According to ωB97M-V/C-PCM//B3LYP-D4 with no outer waters, the aqueous equilibrium [In(NH3)2(H2O)4]³⁺ + NH3 ⇌ [In(NH3)3(H2O)3]³⁺ + H2O (remark: the same calculation in ωB97M-V/SMD missed its lab check) has a log K for binding at 25 °C of 8.3. At the ωB97M-V/C-PCM//B3LYP-D4 with no outer waters level, the anation of [Ga(H₂O)₆]³⁺ by C₆H₄N₃⁻ in aqueous medium to yield [Ga(C₆H₅N₃)(OH)(H₂O)₄]²⁺ and H₂O (ligand, in any protonation state: benzotriazole) (remark: the same calculation in ωB97M-V/SMD missed its lab check) shows a log K for binding at 25 °C of 24.9. According to r2SCAN-D4/SMD//B3LYP-D4 with no outer waters, the inner-sphere complexation of [TiF(H₂O)₅]²⁺ with F⁻ in water to give [TiF₂(H₂O)₄]⁺ and H₂O (remark: the same calculation in ωB97M-V/SMD missed its lab check; the method's mean absolute error on like measurements is 8.8 log units) has a log K for binding at 25 °C of 23.7. At the ωB97M-V/SMD//B3LYP-D4 with 12 explicit outer waters level, the aqueous equilibrium [Ce(HO2)2(H2O)5]²⁺ + HO2⁻ ⇌ [Ce(HO2)3(H2O)4]⁺ + H2O (ligand, in any protonation state: peroxide) (remark: this method missed its lab check; the method's mean absolute error on like measurements is 1.8 log units) shows a log K for binding at 25 °C of 8.1 and a standard-state reaction Gibbs free energy (25 °C) of -46.3 kJ mol⁻¹. According to PBE0-D3(BJ)/SMD//B3LYP-D4 with no outer waters, [Co(H₂O)₆]³⁺ + C₂H₃N₃ ⇌ [Co(C₂H₃N₃)(H₂O)₅]³⁺ + H₂O in water (ligand, in any protonation state: 1,2,4-triazole) (remark: the same calculation in ωB97M-V/SMD missed its lab check; the method's mean absolute error on like measurements is 8.8 log units) has a log K for binding at 25 °C of 8.4. At the ωB97M-V/SMD//B3LYP-D4 with no outer waters level, [Cr(H₂O)₆]³⁺ + C₂H₃N₃ ⇌ [Cr(C₂H₃N₃)(H₂O)₅]³⁺ + H₂O in water (ligand, in any protonation state: 1,2,4-triazole) (remark: this method missed its lab check; the method's mean absolute error on like measurements is 8.1 log units) shows a log K for binding at 25 °C of 3.1 and a standard-state reaction Gibbs free energy (25 °C) of -17.9 kJ mol⁻¹. At the ωB97M-V/SMD//B3LYP-D4 with 12 explicit outer waters plus a DLPNO-CCSD(T) correction found without them level, [Zn(H₂O)₆]²⁺ + C₄H₂O₄²⁻ = [Zn(C₄H₂O₄)(H₂O)₅] + H₂O (aqueous) (ligand, in any protonation state: maleate) (remark: the same calculation in ωB97M-V/SMD missed its lab check; the method's mean absolute error on like measurements is 2.3 log units) shows a log K for binding at 25 °C of 5.8. At the LC-ωPBE-D3(BJ)/SMD//B3LYP-D4 with no outer waters level, the displacement of H₂O from neutral [VCl₅(H₂O)] by Cl⁻ in water to give the [VCl₆]⁻ anion (remark: the same calculation in ωB97M-V/SMD missed its lab check; the method's mean absolute error on like measurements is 8.8 log units) shows a log K for binding at 25 °C of 7.3. According to r2SCAN-D4/SMD//B3LYP-D4 with 12 explicit outer waters, [Pb(NH₃)₃(H₂O)₂]^2+ + NH₃ <=> [Pb(NH₃)₄(H₂O)]^2+ + H₂O (aqueous) (remark: the same calculation in ωB97M-V/SMD missed its lab check; the method's mean absolute error on like measurements is 1.9 log units) has a log K for binding at 25 °C of -0.1. According to ωB97M-V/SMD//B3LYP-D4 with 12 explicit outer waters, aqueous Cl⁻ association ([Sn(H₂O)₅]²⁺ + Cl⁻ = [SnCl(H₂O)₃]⁺ + 2 H₂O) (remark: this method missed its lab check; the method's mean absolute error on like measurements is 1.8 log units) has a log K for binding at 25 °C of -1.9 and a standard-state reaction Gibbs free energy (25 °C) of 10.8 kJ mol⁻¹. At the LC-ωPBE-D3(BJ)/SMD//B3LYP-D4 with no outer waters level, the reaction [Ga(H₂O)₆]³⁺ + C₃H₁₀N₂ ⇌ [Ga(C₃H₁₀N₂)(H₂O)₄]³⁺ + 2 H₂O in aqueous solution (ligand, in any protonation state: 1,3-diaminopropane) (remark: the same calculation in ωB97M-V/SMD missed its lab check; the method's mean absolute error on like measurements is 8.8 log units) shows a log K for binding at 25 °C of 20.3. According to DLPNO-CCSD(T)/CBS//B3LYP-D4 plus ωB97M-V/SMD solvation with no outer waters, the aqueous equilibrium [In(NH3)3(H2O)3]³⁺ + NH3 ⇌ [In(NH3)4(H2O)2]³⁺ + H2O (remark: the same calculation in ωB97M-V/SMD missed its lab check; the method's mean absolute error on like measurements is 9.5 log units) has a log K for binding at 25 °C of 6.3. At the ωB97M-V/SMD//B3LYP-D4 with 12 explicit outer waters level, [Fe(C₂H₇NO)(H₂O)₅]³⁺ + C₂H₇NO ⇌ [Fe(C₂H₈NO)₂(OH)₂(H₂O)₂]³⁺ + H₂O in water (ligand, in any protonation state: ethanolamine) (remark: this method missed its lab check; the method's mean absolute error on like measurements is 1.8 log units) shows a log K for binding at 25 °C of 6.0 and a standard-state reaction Gibbs free energy (25 °C) of -34.0 kJ mol⁻¹. According to ωB97M-V/C-PCM//B3LYP-D4 with no outer waters, the aqueous equilibrium [Ce(H2O)9]⁴⁺ + H2PO4⁻ ⇌ [Ce(H2PO4)(H2O)8]³⁺ + H2O (ligand, in any protonation state: phosphate) (remark: the same calculation in ωB97M-V/SMD missed its lab check) has a log K for binding at 25 °C of 22.8. At the ωB97M-V/SMD//B3LYP-D4 with 12 explicit outer waters level, the aqueous equilibrium [In(H2O)6]³⁺ + C2H3N3 ⇌ [In(C2H3N3)(H2O)5]³⁺ + H2O (ligand, in any protonation state: 1,2,4-triazole) (remark: this method missed its lab check; the method's mean absolute error on like measurements is 1.8 log units; a structure keeps a stray imaginary mode) shows a log K for binding at 25 °C of 2.1 and a standard-state reaction Gibbs free energy (25 °C) of -11.8 kJ mol⁻¹. At the ωB97M-V/SMD//B3LYP-D4 with no outer waters level, the solution-phase equilibrium C₂H₂N₃⁻ + [Hg(H₂O)₆]²⁺ ⇌ [Hg(C₂H₃N₃)(OH)(H₂O)]⁺ + 4 H₂O (solvent: water) (ligand, in any protonation state: 1,2,4-triazole) (remark: this method missed its lab check; the method's mean absolute error on like measurements is 8.1 log units) shows a log K for binding at 25 °C of 21.8 and a standard-state reaction Gibbs free energy (25 °C) of -124.5 kJ mol⁻¹. At the LC-ωPBE-D3(BJ)/SMD//B3LYP-D4 with no outer waters level, [Pt(H₂O)₄]^2+ + C₃H₄N₂ <=> [Pt(C₃H₄N₂)(H₂O)₃]^2+ + H₂O (aqueous) (ligand, in any protonation state: pyrazole) (remark: the same calculation in ωB97M-V/SMD missed its lab check; the method's mean absolute error on like measurements is 8.8 log units) shows a log K for binding at 25 °C of 14.0. According to PBE0-D3(BJ)/SMD//B3LYP-D4 with 12 explicit outer waters, [Cu(H₂O)₆]^2+ + C₂H₄N₄ <=> [Cu(C₂H₄N₄)(H₂O)₅]^2+ + H₂O (aqueous) (ligand, in any protonation state: 3-amino-1,2,4-triazole) (remark: the same calculation in ωB97M-V/SMD missed its lab check; the method's mean absolute error on like measurements is 2.2 log units) has a log K for binding at 25 °C of 5.6. According to PBE0-D3(BJ)/SMD//B3LYP-D4 with no outer waters, [Ba(H₂O)₉]²⁺ + C₂O₄²⁻ = [Ba(C₂O₄)(H₂O)₈] + H₂O (aqueous) (ligand, in any protonation state: oxalate) (remark: the same calculation in ωB97M-V/SMD missed its lab check; the method's mean absolute error on like measurements is 8.8 log units) has a log K for binding at 25 °C of 4.2. According to r2SCAN-D4/SMD//B3LYP-D4 with 12 explicit outer waters, the aqueous equilibrium [Pb(NH2OH)(H2O)5]²⁺ + NH2OH ⇌ [Pb(NH2OH)2(H2O)4]²⁺ + H2O (ligand, in any protonation state: hydroxylamine) (remark: the same calculation in ωB97M-V/SMD missed its lab check; the method's mean absolute error on like measurements is 1.9 log units) has a log K for binding at 25 °C of 0.7. At the ωB97M-V/SMD//B3LYP-D4 with 12 explicit outer waters level, the aqueous equilibrium [Zn(H2O)6]²⁺ + C2H4NO2⁻ ⇌ [Zn(C2H4NO2)(H2O)4]⁺ + 2 H2O (ligand, in any protonation state: glycinate) (remark: this method missed its lab check; the method's mean absolute error on like measurements is 1.8 log units) shows a log K for binding at 25 °C of 7.5 and a standard-state reaction Gibbs free energy (25 °C) of -42.7 kJ mol⁻¹. At the ωB97M-V/SMD//B3LYP-D4 with 12 explicit outer waters level, the aqueous equilibrium [Al(H2O)6]³⁺ + C6H12NO4⁻ ⇌ [Al(C6H13NO4)(OH)(H2O)4]²⁺ + H2O (ligand, in any protonation state: bicinate) (remark: this method missed its lab check; the method's mean absolute error on like measurements is 1.8 log units) shows a log K for binding at 25 °C of 10.3 and a standard-state reaction Gibbs free energy (25 °C) of -59.0 kJ mol⁻¹. At the r2SCAN-D4/SMD//B3LYP-D4 with 12 explicit outer waters level, the aqueous equilibrium [Sc(H2O)7]³⁺ + F⁻ ⇌ [ScF(H2O)5]²⁺ + 2 H2O (remark: the same calculation in ωB97M-V/SMD missed its lab check; the method's mean absolute error on like measurements is 1.9 log units) shows a log K for binding at 25 °C of 5.7. According to PBE0-D3(BJ)/SMD//B3LYP-D4 with no outer waters, the displacement of H₂O from neutral [WF₆(H₂O)] by F⁻ in water to give the [WF₇]⁻ anion (remark: the same calculation in ωB97M-V/SMD missed its lab check; the method's mean absolute error on like measurements is 8.8 log units) has a log K for binding at 25 °C of 24.7. At the ωB97M-V/C-PCM//B3LYP-D4 with no outer waters level, the anation of [Al(H₂O)₆]³⁺ by CHO₂⁻ in aqueous medium to yield [Al(CHO₂)(H₂O)₅]²⁺ and H₂O (ligand, in any protonation state: formate) (remark: the same calculation in ωB97M-V/SMD missed its lab check) shows a log K for binding at 25 °C of 18.7. At the ωB97M-V/SMD//B3LYP-D4 with no outer waters level, [Ru(H₂O)₆]²⁺ + SO₄²⁻ = [Ru(SO₄)(H₂O)₅] + H₂O (aqueous) (ligand, in any protonation state: sulfate) (remark: this method missed its lab check; the method's mean absolute error on like measurements is 8.1 log units; a structure keeps a stray imaginary mode) shows a log K for binding at 25 °C of 11.5 and a standard-state reaction Gibbs free energy (25 °C) of -65.4 kJ mol⁻¹. According to ωB97M-V/SMD//B3LYP-D4 with no outer waters, the complexation equilibrium [Sn(H₂O)₅]²⁺ + H₂PO₄⁻ ⇌ [Sn(H₂PO₄)(H₂O)₄]⁺ + H₂O in water (ligand, in any protonation state: phosphate) (remark: this method missed its lab check; the method's mean absolute error on like measurements is 8.1 log units) has a log K for binding at 25 °C of 7.9 and a standard-state reaction Gibbs free energy (25 °C) of -45.3 kJ mol⁻¹. According to ωB97M-V/SMD//B3LYP-D4 with 12 explicit outer waters plus a DLPNO-CCSD(T) correction found without them, the aqueous equilibrium [Al(H2O)6]³⁺ + F⁻ ⇌ [AlF(H2O)5]²⁺ + H2O (remark: the same calculation in ωB97M-V/SMD missed its lab check; the method's mean absolute error on like measurements is 2.3 log units) has a log K for binding at 25 °C of 8.0. According to PBE0-D3(BJ)/SMD//B3LYP-D4 with no outer waters, the aqueous complexation of the [Ag(H₂O)₅]⁺ cation by the C₂H₃O₂⁻ anion to produce [Ag(C₂H₃O₂)(H₂O)₂] + 3 H₂O (ligand, in any protonation state: acetate) (remark: the same calculation in ωB97M-V/SMD missed its lab check; the method's mean absolute error on like measurements is 8.8 log units; a structure keeps a stray imaginary mode) has a log K for binding at 25 °C of 6.1. At the PBE0-D3(BJ)/SMD//B3LYP-D4 with no outer waters level, [Ru(H₂O)₆]³⁺(aq) + C₂H₄NO₂⁻(aq) ⇌ [Ru(C₂H₄NO₂)(H₂O)₄]²⁺(aq) + 2 H₂O (ligand, in any protonation state: glycinate) (remark: the same calculation in ωB97M-V/SMD missed its lab check; the method's mean absolute error on like measurements is 8.8 log units) shows a log K for binding at 25 °C of 30.2. At the r2SCAN-D4/SMD//B3LYP-D4 with no outer waters level, the complex formation equilibrium [Ru(H₂O)₆]³⁺ + C₆H₄O₂²⁻ ⇄ [Ru(C₆H₄O₂)(H₂O)₄]⁺ + 2 H₂O in aqueous medium (ligand, in any protonation state: catecholate) (remark: the same calculation in ωB97M-V/SMD missed its lab check; the method's mean absolute error on like measurements is 8.8 log units) shows a log K for binding at 25 °C of 49.6. According to ωB97M-V/SMD//B3LYP-D4 with no outer waters, the anation of [Ru(H₂O)₆]³⁺ by NO₂⁻ in aqueous medium to yield [Ru(NO₂)(H₂O)₅]²⁺ and H₂O (ligand, in any protonation state: nitrite) (remark: this method missed its lab check; the method's mean absolute error on like measurements is 8.1 log units) has a log K for binding at 25 °C of 14.3 and a standard-state reaction Gibbs free energy (25 °C) of -81.7 kJ mol⁻¹.